Ba2B10O17 in P-1, triclinic | HSEsol (remark: it relaxed far from the starting structure) | formation energy -2.8 eV/atom
CsYZnSe3 in Cmcm, orthorhombic, structure from r2SCAN with the rVV10 vdW correction | mTASK | calculated smallest valence-to-conduction band separation at the same k-point 3.82 eV; vs lab value: band gap = 2.29 eV (orthorhombic, single crystal, (001) face)